formula; system; theory; remark; result
hydroxylated α-Al2O3(0001) surface with 15.3 bridging OH groups per nm²; "surface O atom (bonded to H and 2 Al, and to Al of the adsorbate; donating 2 H bonds to O; 0.2 Å above the adsorbate-free surface's top heavy atom) beside intact adsorbed Al(NMe2)3, at a coverage of 0.73/nm²"; PBEsol ΔSCF on r2SCAN+rVV10 geometries; its lab check passed, but had no case like this; "O 1s core-level binding energy (CLBE, from the surface's pre-adsorption vacuum level, aligned to one measured peak) 536.24 eV; E_B(O 1s) − E_B(substrate O 1s) 1.90 eV"
Si0.5Ge0.5(100) slab with one Si-bound OH and one Ge-bound H per dimer, alternating between the two sides of the row; "surface O atom (bonded to Si, and to Al of the adsorbate; level with the adsorbate-free surface's top heavy atom) beside the adsorbed product of the step O-H* + AlMe3 → O-AlMe2* + CH4, at a coverage of 0.82/nm²"; HSE06 ΔSCF on r2SCAN+rVV10 geometries; "its lab check passed, but had no case like this; one random arrangement of the alloy; the product may have lower forms"; O 1s core-level binding energy (CLBE, from the surface's pre-adsorption vacuum level, aligned to one measured peak) 535.31 eV
α-cristobalite SiO2(101) surface with 4.9 single silanol groups per nm²; "O atom (in C4H13N2O3Si; bonded to H and O; accepting an H bond from O, donating an H bond to O) of the adsorbed product of the step O-SiH(NMe2)2* + O3 → O-SiH(NMe2)(NMeCH2-OOOH)* (earlier: SiH(NMe2)3 binds at O-H and loses NMe2 as HNMe2), at a coverage of 0.61/nm²"; HSE06 ΔSCF on r2SCAN+rVV10 geometries; "its lab check passed, but had no case like this; the product may have lower forms; less sure, as electrons probably drifted into a level that the hole pulls down"; "O 1s core-level binding energy (CLBE, from the surface's pre-adsorption vacuum level, aligned to one measured peak) 539.58 eV; E_B(O 1s) − E_B(substrate O 1s) 1.62 eV"
bare Cu(100); O atom (bonded to H, and to 4 Cu of the surface) of intact adsorbed OH, coverage 0.99 per nm²; PBEsol ΔSCF on r2SCAN+rVV10 geometries; -; binding energy of the O 1s photoemission line (zero at the Fermi level, calibrated using one measured line) 531.51 eV
bare monoclinic ZrO2(001); "surface O atom (bonded to 2 Zr, and to Mo of the adsorbate; 0.4 Å above the adsorbate-free surface's top heavy atom; one of 2 alike) beside reacted MoO2Cl2 (split into ClMoO2 (on O and Zr) and Cl (on Zr)), coverage 0.93 per nm²"; r2SCAN ΔSCF on r2SCAN+rVV10 geometries; "its lab check passed, but had no case like this; the surface is metastable, as it has a lower form; other products may be lower"; "O 1s core-level binding energy (CLBE, from the surface's pre-adsorption vacuum level, aligned to one measured peak) 535.94 eV; E_B(O 1s) − E_B(substrate O 1s) 0.26 eV; initial-state contribution to the O 1s core-level shift relative to the substrate peak 0.33 eV; O 1s final-state shift vs. the substrate line -0.07 eV"
hydroxylated rutile-phase SnO2(110) with 4.7 on-top OH and 4.7 bridging OH per square nanometre; "surface O atom (bonded to 2 Sn, and to In of the adsorbate; 0.7 Å below the adsorbate-free surface's top heavy atom; one of 2 alike) beside the adsorbed product of the step O-H* + O-InMe2* → (O)2InMe* + CH4 (earlier: InMe3 binds at O-H and loses Me as CH4), at a coverage of 0.78/nm²"; r2SCAN ΔSCF on r2SCAN+rVV10 geometries; "its lab check passed, but had no case like this; the product may have lower forms"; "O 1s core-level binding energy (CLBE, from the surface's pre-adsorption vacuum level, aligned to one measured peak) 535.43 eV; E_B(O 1s) − E_B(substrate O 1s) -0.57 eV; initial-state contribution to the O 1s core-level shift relative to the substrate peak -0.57 eV; O 1s final-state shift vs. the substrate line 0.00 eV"
bare bixbyite In2O3(111); "surface O atom (bonded to O and 2 In; 1.2 Å below the adsorbate-free surface's top heavy atom) beside reacted F2 (split into 2 × F (on In)), coverage 0.56 per nm²"; r2SCAN ΔSCF on r2SCAN+rVV10 geometries; "its lab check passed, but had no case like this; other products may be lower; less sure, as electrons probably drifted into a level that the hole pulls down"; "O 1s core-level binding energy (CLBE, from the surface's pre-adsorption vacuum level, aligned to one measured peak) 537.45 eV; E_B(O 1s) − E_B(substrate O 1s) 2.51 eV; O 1s final-state shift vs. the substrate line 0.45 eV"
hydroxylated (010) face of beta-Ga2O3 bearing 5.8 terminal and 5.8 bridging OH groups per square nanometer; "O atom (in CHO2; bonded to C, and to Ga of the surface; accepting an H bond from O) of reacted HCOOH (split into CHO2 (on Ga) and H (on O)), at a coverage of 0.73/nm²"; HSE06 ΔSCF on r2SCAN+rVV10 geometries; "its lab check passed, but had no case like this; other products may be lower"; "O 1s core-level binding energy (CLBE, from the surface's pre-adsorption vacuum level, aligned to one measured peak) 537.16 eV; E_B(O 1s) − E_B(substrate O 1s) 1.40 eV"
bare hexagonal La2O3(0001); "surface O atom (bonded to 3 La, and to Si of the adsorbate; 0.7 Å above the adsorbate-free surface's top heavy atom; one of 2 alike) beside reacted Si2Cl6 (split into Cl4Si2 (on La and O) and 2 × Cl (on La)), coverage 0.83 per nm²"; r2SCAN ΔSCF on r2SCAN+rVV10 geometries; "its lab check passed, but had no case like this; other products may be lower; a little less sure, as it converged slowly"; O 1s core-level binding energy (CLBE, from the surface's pre-adsorption vacuum level, aligned to one measured peak) 535.36 eV
OH- and H-passivated Ge(100)-2×1 (one of each per dimer, OH lining one side of the row and H the other); "O atom (in O2; bonded to O, and to Ge of the surface; one of 2 alike) of reacted O3 (split into O (on Ge) and O2 (on Ge)), at a coverage of 0.78/nm²"; HSE06 ΔSCF on r2SCAN+rVV10 geometries; "other products may be lower; less sure, as electrons probably drifted into a level that the hole pulls down"; O 1s core-level binding energy (CLBE, from the surface's pre-adsorption vacuum level, aligned to one measured peak) 536.28 eV
amine-functionalized monoclinic HfO2(001) bearing 3.8 bridging NH2 and 3.8 bridging OH groups per square nanometer; "surface O atom (bonded to H and 2 Hf; donating an H bond to F; 0.4 Å below the adsorbate-free surface's top heavy atom) beside reacted MoF6 (split into F5Mo (on O) and F (on Hf)), at a coverage of 0.95/nm²"; r2SCAN ΔSCF on r2SCAN+rVV10 geometries; "its lab check passed, but had no case like this; the surface is metastable, as it has a lower form; other products may be lower"; "O 1s core-level binding energy (CLBE, from the surface's pre-adsorption vacuum level, aligned to one measured peak) 536.18 eV; E_B(O 1s) − E_B(substrate O 1s) 1.47 eV; initial-state contribution to the O 1s core-level shift relative to the substrate peak 0.55 eV; O 1s final-state shift vs. the substrate line 0.92 eV"
(0001) face of wurtzite-structure ZnO after hydroxylation, carrying 5.6 OH bridges per nm²; "surface O atom (bonded to H and Zn, and to Zn of the adsorbate; donating an H bond to O; 0.7 Å above the adsorbate-free surface's top heavy atom) beside the adsorbed product of the step O-ZnMe* + H2O → O-Zn(OH)* + CH4 (earlier: ZnMe2 binds at O-H and loses Me as CH4), at a coverage of 0.92/nm²"; r2SCAN ΔSCF on r2SCAN+rVV10 geometries; "its lab check passed, but had no case like this; the slab has an unscreened polarization field; the slab's own field lowers the top's lines by roughly 0.2 eV against the substrate's; the product may have lower forms"; "O 1s core-level binding energy (CLBE, from the surface's pre-adsorption vacuum level, aligned to one measured peak) 534.58 eV; E_B(O 1s) − E_B(substrate O 1s) 1.30 eV; initial-state contribution to the O 1s core-level shift relative to the substrate peak 0.21 eV"
hydroxylated anatase TiO2(001), with 4.7 terminal OH per nm²; "O atom (in C2H3O2; bonded to C, and to Ti of the surface) of the adsorbed product of the step OH* + AcOH → OAc* + H2O, coverage 0.78 per nm²"; HSE06 ΔSCF on r2SCAN+rVV10 geometries; "the real surface's full reconstruction is left out; the product may have lower forms"; "O 1s core-level binding energy (CLBE, from the surface's pre-adsorption vacuum level, aligned to one measured peak) 537.43 eV; E_B(O 1s) − E_B(substrate O 1s) 1.67 eV"
(111) face of silicon in which each topmost atom carries one OH; "surface O atom (bonded to 2 H and Si; donating an H bond to Br, donating an H bond to O; 0.1 Å below the adsorbate-free surface's top heavy atom) beside reacted HBr (split into Br (with no bond to the surface) and H (on O)), at a coverage of 0.87/nm²"; r2SCAN ΔSCF on r2SCAN+rVV10 geometries; "its lab check passed, but had no case like this; an idealized termination; other products may be lower"; O 1s core-level binding energy (CLBE, from the surface's pre-adsorption vacuum level, aligned to one measured peak) 538.23 eV
bare W(110); O atom (bonded to C, and to 2 W of the surface) of intact adsorbed butanal, coverage 0.88 per nm²; PBEsol ΔSCF on r2SCAN+rVV10 geometries; its lab check passed, but had no case like this; binding energy of the O 1s photoemission line (zero at the Fermi level, calibrated using one measured line) 531.67 eV
a-Si3N4 whose surface holds 4.3 F and 4.3 NH per nm²; "O atom (bonded to H and C, and to Si of the surface; donating an H bond to N) of intact adsorbed MeOH, at a coverage of 0.86/nm²"; PBEsol ΔSCF on r2SCAN+rVV10 geometries; "its lab check passed, but had no case like this; one small patch, and a learned potential made the glass; the surface is metastable, as it has a lower form"; O 1s core-level binding energy (CLBE, from the surface's pre-adsorption vacuum level, aligned to one measured peak) 538.92 eV
clean Cu2O(111) slab; "O atom (bonded to C; one of 5 alike) of intact adsorbed Mo(CO)6, at a coverage of 0.81/nm²"; r2SCAN ΔSCF on r2SCAN+rVV10 geometries; "its lab check passed, but had no case like this; another termination may be more stable; the surface is metastable, as it has a lower form; partly dissociated, with a bond stretched by over 18%; includes a rearrangement of the slab; a bond of the surface opens; less sure, as electrons probably drifted into a level that the hole pulls down"; "O 1s core-level binding energy (CLBE, from the surface's pre-adsorption vacuum level, aligned to one measured peak) 538.35 eV; E_B(O 1s) − E_B(substrate O 1s) 2.62 eV; O 1s final-state shift vs. the substrate line 1.04 eV"
bare Co(0001) surface; "O atom (bonded to 3 Co of the surface; one of 2 alike) of the adsorbed product of the step O2 → O* + O* (O2 dissociates at its O-O bond), at a coverage of 1.19/nm²"; PBEsol ΔSCF on r2SCAN+rVV10 geometries; the product may have lower forms; binding energy of the O 1s photoemission line (zero at the Fermi level, calibrated using one measured line) 529.63 eV
o-Hf0.5Zr0.5O2 layer with TiN(111) contacts on both sides and a surplus of 5.6 O atoms per nm²; "O atom (bonded to 1 Ti at 1.92 Å and 2 Zr at 2.00 to 2.06 Å; 2.5 Å from the defect's centre; 1.9 Å into the orthorhombic Hf0.5Zr0.5O2 from the electrode's outer plane that the polarization points away from) at interstitial N (1.4 Å outside the electrode's outer plane that the polarization points away from) in a stack"; LAK ΔSCF on r2SCAN geometries; "atoms' shifts narrowly missed their lab check; one small model of the interface; the oxide has a head-to-head domain wall; includes a wider rearrangement of the stack; atoms move off their sites; the oxide's binding energies are probably too high"; O 1s CEBE (zero at E_F, scale calibrated to one measured line) 530.03 eV
TiN(111) with a complete O monolayer at the would-be N positions and 1/3 ML of H bound to O; "surface O atom (bonded to 3 Ti, and to C of the adsorbate; 0.1 Å above the adsorbate-free surface's top heavy atom) beside intact adsorbed CF2, at a coverage of 1.08/nm²"; r2SCAN ΔSCF on r2SCAN+rVV10 geometries; "its lab check passed, but had no case like this; an idealized termination; at best metastable, as a reacted form is lower"; binding energy of the O 1s photoemission line (zero at the Fermi level, calibrated using one measured line) 532.44 eV
clean GaN(10-10) slab; "O atom (in C5HF6O2; bonded to C, and to Ga of the surface; O-C 1.32 Å, O-surface Ga 1.87 Å) of reacted hexafluoroacetylacetone (enol) (split into C5HF6O2 (on Ga and N) and H (on N)), at a coverage of 1.01/nm²"; HSE06 ΔSCF on r2SCAN+rVV10 geometries; "its lab check passed, but had no case like this; other products may be lower"; O 1s core-level binding energy (CLBE, from the surface's pre-adsorption vacuum level, aligned to one measured peak) 536.64 eV
bare Ru(0001) surface; O atom (bonded to C and Hf) of intact adsorbed Hf(OiPr)4, at a coverage of 0.63/nm²; PBEsol ΔSCF on r2SCAN+rVV10 geometries; its lab check passed, but had no case like this; binding energy of the O 1s photoemission line (zero at the Fermi level, calibrated using one measured line) 531.00 eV
bare Al(111); O atom (bonded to Ru) of intact adsorbed RuO4, coverage 0.91 per nm²; RPBE ΔSCF on r2SCAN+rVV10 geometries; "its lab check passed, but had no case like this; at best metastable, as a reacted form is lower; a charge-transfer final state, so the main line may lie higher"; binding energy of the O 1s photoemission line (zero at the Fermi level, calibrated using one measured line) 529.79 eV